First-principles data

Crystal; Method; Remark; Distance from the H atom to its nearest neighbour, S (charge -2) [Å]; Height of the H atom above the sheet's outer atomic plane (charge -2) [Å]; Bader charge of the H atom (charge -2) [e]
adjacent V_W–H_ad pair in a free-standing 2H-WS₂ monolayer; HSE06; such sites, shapes and spins missed their lab check; 1.35; 1.05; -0.03